When a F interstitial (F(i)) in monoclinic HfO2 (P21/c) (charge -1) is calculated with DFT-PBEsol, the fluorine–oxygen separation for the 2nd to 3rd closest neighbouring oxygen atoms is 2.33 Å, the F–O stretching force constant for the 2nd to 3rd nearest O atoms is 5.2 eV/Å², the distance between F and its 4th closest O neighbour is 2.43 Å, the k_stretch(F–O) for the 4th nearest O is 4.1 eV/Å², the distance between F and its 5th closest O neighbour is 2.45 Å and the k_stretch(F–O) for the 5th nearest O is 3.5 eV/Å².